DFT results

## Pb3Te4 in R-3m
DFT-HSE06 results
calculated energy band gap: 0.00 eV